First-principles data

Calculations on a neutral Zn monovacancy in BeZnTe₂ in P-4m2 (cell size N_atoms = 32) with DFT (r2SCAN) (remark: doubtful: the moment doesn't fit the electron count, so bands are partly filled on this k-mesh) yield a total spin magnetic moment of the cell of 0.889 Bohr magnetons and a maximum local spin moment of 0.088 Bohr magnetons.
Calculations on a neutral Ni monovacancy (next to 10 Ni and 2 Sb) in Ni₈Sb in I4/mmm (cell size N_atoms = 27) with hybrid DFT (HSE06) yield an average DOS within approximately ±0.4 eV of the Fermi level of 0.339 states/eV per atom, a DOS spin polarization near EF of -21.10 %, a total spin magnetic moment of the cell of 17.32 Bohr magnetons and a maximum local spin moment of 0.932 Bohr magnetons.